Simulation summary

- LiGaO2 in P63/mmc: r²SCANh calculated band gap 4.0 eV; vs measured: LiGaO2 (orthorhombic, Pna21): band gap = 5.6 eV
- cubic Dy4NiGa12 in #229: GGA-PBE mean atomic volume 19 Å^3/atom
- Pb2AsVO6 in Amm2: GGA-PBEsol calculated direct gap E_g,dir 1.407 eV
- BiSb3Se3Te3, two-dimensional (2D) nanosheet, uniaxially strained in-plane by +3%, normal to a shortest lattice vector, remaining dimensions unchanged: PBE+D3(BJ) strain energy E_s 5.253 meV/atom, uniaxial stress as force per unit width (positive for tension) 1.778 N/m
- trigonal NbSi4C3Ge2 in #156, 9 GPa: GGA-PBEsol lattice constant a 2.971 Å, c lattice constant 16.84 Å, D_calc 4.985 g/cc, avg. NN distance r_NN 2.034 Å, minimum distance from C to its nearest neighbors 1.815 Å, d_max from C to its first coordination shell 1.896 Å
- cubic AgMo7 in #229: EAM (force field) bulk modulus B_0 216 GPa
- rhombohedral Co4GeSi3 in #146, +1% uniaxial strain parallel to [11-20]: MACE-MPA-0+D3(BJ) (machine-learned potential) mean atomic volume 11 Å^3/atom
- rhombohedral Ga2PCl in #166: r²SCAN density of states within about 0.2 eV of the Fermi energy 0.316 states/eV per atom
- monoclinic Pt2VPdGe2Si2 in #6: AM05 density of states within about 0.2 eV of the Fermi energy 0.629 states/eV per atom, DOS spin polarization near E_F -1.43 %, largest local magnetic moment (spin contribution) 0.439 Bohr magnetons
- SnGeO2S2 in Cmmm: GGA-PBE D_calc 4.991 g/cc, avg. NN distance r_NN 2.150 Å, lattice constant a 6.666 Å, lattice parameter b 8.427 Å, c lattice constant 3.405 Å, avg. NN distance at the Sn site (4 neighbors) 2.143 Å
- Sc3Ga2AlN6 in Cm, +1.6% biaxial strain in the (100) plane, other dimensions held: GGA-PBE orientationally averaged effective hole mass (harmonic average) 0.817 m_0, strain energy E_s 7.470 meV/atom, ⟨σ_∥⟩ (tension positive) 5.665 GPa
- trigonal Y2PTe2S in #164, 8 GPa: RPBE density of states within about 0.2 eV of the Fermi energy 0.767 states/eV per atom
- monoclinic ZrSiN2O in #9: GGA-PBE (remark: doubtful: it includes the strain energy of another functional's geometry) formation enthalpy -1.8 eV per atom
- orthorhombic K2Se3 in #36: LDA orientationally averaged effective hole mass (harmonic average) 0.898 m_0
- WSe2, two-dimensional (2D) nanosheet: GGA-PBE work function φ 5.0 eV
- tetragonal InNi3 in #139: GGA-PBE (remark: doubtful) density of states within about 0.2 eV of the Fermi energy 1.079 states/eV per atom